{"compound": "B3 AlP", "system": "biaxially strained by +1% in the (110) plane", "method": "GFN1-xTB (tight binding)", "E(ε) − E(0) [meV/atom]": 1.857, "mean in-plane normal stress in the tension-positive convention [GPa]": 1.364}